hybrid DFT (HSE06) gives Cd₄HgS₃Te₂ (R3m, rhombohedral) a calculated direct band gap of 0.349 eV and a directional harmonic mean hole mass ⟨1/mh*⟩⁻¹ of 0.248 m_0.

hybrid DFT (HSE06) predicts that YSc₅WO₁₂ (P1, triclinic) (biaxially strained by +1% in the (001) plane) has a calculated direct band gap of 4.764 eV.

DFT (r2SCAN) gives KHg2AlS4 (I222) a mean high-frequency relative permittivity of 4.894 and a directionally averaged long-wavelength refractive index of 2.212.

hybrid DFT (HSE06) predicts that Li₄Sr₃SnPbN₆ (Cm, monoclinic) has a calculated energy gap of 2.06 eV.

HISS gives FeGa₂Si (P6₃/mmc, hexagonal) (biaxially strained by -1.2% in the (0001) plane) a density of states within about 0.2 eV of the Fermi energy of 0.257 states/eV per atom, a strain energy Es of 5.605 meV atom⁻¹ and a direction-averaged in-plane stress σip (positive for tension) of -5.941 GPa.

SCAN predicts that NaAlSnTe₄ (I4̄, tetragonal) has a V/N of 37.0 Å³/atom.

rSCAN predicts that HfZr₃O (Pm3̄m, cubic) has an E_f of -1.22 eV per atom.

DFT (r2SCAN) gives CaNiO₂ (Cmcm, orthorhombic) a maximum spin magnetic moment on a single atom of 0.000 μB.

optPBE-vdW predicts that Co₃CuAl₄ (P4/mmm, tetragonal) has a density of states within about 0.2 eV of the Fermi energy of 0.419 states/eV per atom.

DFT (r2SCAN) predicts that NbPtGa (F-43m) (+1% uniaxial strain along [001]) has a strain energy Es of 0.727 meV atom⁻¹ and a uniaxial stress (tension positive) of 1.375 GPa.

DFT (PBEsol) gives ordered Hg₀.₅Zn₀.₅Se (Cm, monoclinic) an E_f of -0.43 eV per atom.

DFT (LDA) gives SrPbC₄N₄S₄ (C2, monoclinic) a calculated energy gap of 2.70 eV.

DFT (PBEsol) gives Au₂In₂BiSb (P4̄m2, tetragonal) (ε_biax = +3% in the (001) plane, all other strains zero) a lowest Γ-point phonon frequency excluding acoustic modes (imaginary reported as negative) of 37.25 cm^-1.

hybrid DFT (HSE06) gives ZrTiIr (Imma, orthorhombic) a calculated energy gap of 0.00 eV.

HISS gives Rh₂ZnAl (Fm3̄m, cubic) (uniaxial strain ε = -1% along [001]) a V/N of 13.0 Å³/atom.

DFT (r2SCAN) predicts that BeZn3O4 (P-4m2) has a low-frequency dielectric constant of 9.3.

MACE-MPA-0 (machine-learned potential) predicts that Ga₃AlN₃P (P3m1, trigonal) has a V/N of 13.3 Å³/atom.

mBEEF predicts that Sr₄ZrPb₃O₁₂ (P1̄, triclinic) (remark: doubtful: it includes the strain energy of another functional's geometry) has a mixing energy relative to SrZrO₃ and SrPbO₃ in the Pnma structure of 2.706 meV atom⁻¹.

r2SCAN+D3(BJ) gives CdAl₄P₄Se (R3m, rhombohedral) a calculated energy gap of 1.83 eV.

hybrid DFT (HSE06) predicts that VGa₂F₄ (I4/mmm, tetragonal) has a net magnetization of 0.29 Bohr magnetons per atom.

hybrid DFT (HSE06) gives orthorhombic tungsten(VI) oxide (Pbcn, orthorhombic) (uniaxial strain ε = -1% along [100]) a longest W–X distance (X = first-shell neighbor) of 2.146 Å and a mean ε_trans of 0.916 %.

DFT (PBEsol) predicts that IrNiGe₄ (P4/mmm, tetragonal) has a density of states within about 0.4 eV of the Fermi energy of 0.321 states/eV per atom and a frequency of the highest optical mode at Γ in the computed cell of 240.2 cm^-1.

hybrid DFT (HSE06) gives ZrWGe₂Si₂ (P4mm, tetragonal) a density of states within about 0.2 eV of the Fermi energy of 0.222 states/eV per atom.

DFT (r2SCAN) gives Hf₂ZrSe₄S₂ (Cm, monoclinic) an E_f of -1.57 eV per atom.